DFT results

1. amorphous InGaZnO_x (In/Ga/Zn molar ratio 1/3/2), In atom (bonded to 6 O; 3.84 Å from the defect) at interstitial H (charge -1; as a hydroxyl; nearest metals Zn at 2.4 Å, Zn at 2.4 Å, Zn at 2.4 Å, Ga at 2.6 Å and In at 2.7 Å): r²SCAN (remark: such values missed their lab check, which had only other elements; a learned potential made the glass; metals trap two of the electrons, and in HSE06 such forms are almost never as stable as charge +1; includes a lasting rearrangement of the glass; the sign means little, as η is near 1) ¹¹⁵In NQCC (C_Q) 190 MHz, asymmetry η_Q of the quadrupole coupling tensor 0.98
2. non-crystalline In-Zn oxide of metal composition In:Zn = 1:3, In atom (bonded to 5 O; to 6 O without the defect; 2.12 Å from the defect) at an O vacancy with one H 2.5 Å away (charge -1; as H on metal; the missing O was bonded to 1 In and 3 Zn; the metals nearest to the vacant site are Zn at 1.5 Å, Zn at 1.7 Å, In at 2.1 Å, Zn at 2.1 Å and Zn at 3.1 Å): r²SCAN (remark: such values missed their lab check, which had only other elements; a learned potential made the glass; it may ionize in a larger cell; metals trap two of the electrons, and in HSE06 such forms are almost never as stable as charge +1) ¹¹⁵In NQCC (C_Q) -109 MHz, asymmetry η_Q of the quadrupole coupling tensor 0.72
3. non-crystalline In-Zn oxide of metal composition In:Zn = 5:1, In atom (bonded to 6 O; 3.99 Å from the defect) at interstitial H (charge -1; as H on metal; nearest metals In at 1.8 Å, In at 1.9 Å, In at 3.0 Å, In at 3.5 Å and Zn at 3.6 Å): HSE06 on r²SCAN geometries (remark: such values missed their lab check, which had only other elements; a learned potential made the glass; usually not the lowest form at this charge) ¹¹⁵In NQCC (C_Q) 181 MHz
4. non-crystalline In-Ga oxide of metal composition In:Ga = 1:2, In atom (bonded to 6 O at 2.07 to 2.53 Å), pristine, quenched model 4: r²SCAN with semicore states (remark: such values missed their lab check, which had only other elements; a learned potential made the glass) ¹¹⁵In NQCC (C_Q) -182 MHz
5. amorphous InGaZnO_x (In/Ga/Zn molar ratio 3/2/1), In atom (bonded to 5 O; to 6 O without the defect; 2.58 Å from the defect) at an O vacancy (charge +2; the missing O was bonded to 2 In, 1 Ga and 1 Zn; nearest metals In at 2.5 Å, Zn at 2.5 Å, In at 2.6 Å, Ga at 3.1 Å and Ga at 3.1 Å): LAK on r²SCAN geometries (remark: such values missed their lab check, which had only other elements; a learned potential made the glass) ¹¹⁵In NQCC (C_Q) 198 MHz
6. amorphous InGaZnO_x (In/Ga/Zn molar ratio 2/3/1), In atom (with a share of the trapped electrons; neighbours O at 2.14, 2.16, 2.17 and 2.28 Å; nearest metal In at 2.95 Å; 1.53 Å from the defect) at an O vacancy with one H 3.4 Å away (charge -1; as H on metal; the missing O was bonded to 2 In, 1 Ga and 1 Zn; the metals nearest to the vacant site are In at 1.5 Å, In at 1.8 Å, In at 2.6 Å, In at 2.8 Å and Ga at 3.4 Å): HSE06 on r²SCAN geometries (remark: such values missed their lab check, which had only other elements; a learned potential made the glass; metals trap two of the electrons, and in HSE06 such forms are almost never as stable as charge +1) ¹¹⁵In NQCC (C_Q) -101 MHz, asymmetry η_Q of the quadrupole coupling tensor 0.78
7. amorphous In-Ga oxide (In:Ga = 3:1), In atom (bonded to 5 O; 3.86 Å from the defect) at an O vacancy (charge 0; the missing O was bonded to 2 In and 2 Ga; nearest metals Ga at 1.5 Å, Ga at 1.7 Å, In at 2.5 Å, In at 2.7 Å and In at 3.6 Å): LAK on r²SCAN geometries (remark: such values missed their lab check, which had only other elements; a learned potential made the glass) ¹¹⁵In NQCC (C_Q) 231 MHz
8. amorphous InGaZnO_x (In/Ga/Zn molar ratio 3/1/1), In atom (bonded to 5 O; 2.29 Å from the defect) at an O vacancy holding one H (charge +1; as H on metal; the missing O was bonded to 2 In and 2 Zn; nearest metals Zn at 1.5 Å, In at 2.2 Å, In at 2.3 Å, Zn at 2.3 Å and Zn at 3.4 Å): LAK on r²SCAN geometries (remark: such values missed their lab check, which had only other elements; a learned potential made the glass) ¹¹⁵In NQCC (C_Q) 132 MHz
9. amorphous InGaZnO_x (In/Ga/Zn molar ratio 5/1/3), In atom (bonded to 6 O at 2.03 to 2.47 Å), pristine, quenched model 6: LAK on r²SCAN geometries (remark: such values missed their lab check, which had only other elements; a learned potential made the glass) ¹¹⁵In NQCC (C_Q) -269 MHz
10. amorphous In-Ga-Zn oxide (In:Ga:Zn = 10:1:1), In atom (bonded to 5 O at 2.08 to 2.15 Å), defect-free, quenched sample 5: r²SCAN with semicore states (remark: such values missed their lab check, which had only other elements; a learned potential made the glass) ¹¹⁵In NQCC (C_Q) 185 MHz
11. a-In2O3, In atom (bonded to 6 O at 2.12 to 2.33 Å), pristine, quenched model 7: r²SCAN with semicore states (remark: such values missed their lab check, which had only other elements; a learned potential made the glass) ¹¹⁵In NQCC (C_Q) -253 MHz
12. amorphous InGaZnO_x (In/Ga/Zn molar ratio 2/1/2), In atom (bonded to 5 O at 2.14 to 2.25 Å), pristine, quenched model 7: r²SCAN with semicore states (remark: such values missed their lab check, which had only other elements; a learned potential made the glass) ¹¹⁵In NQCC (C_Q) 280 MHz